Calculated properties

Crystal  Space group  Theory  Result
PaPbBr6  R-3  HSE06  computed smallest direct gap 3.07 eV
Ti2Y2Ge2N  I4/mmm  r²SCAN  average QTAIM atomic volume of Y 16.5 Å^3; average QTAIM atomic volume of Ti 10.5 Å^3; average QTAIM atomic volume of Ge 30.7 Å^3; average QTAIM atomic volume of N 12.4 Å^3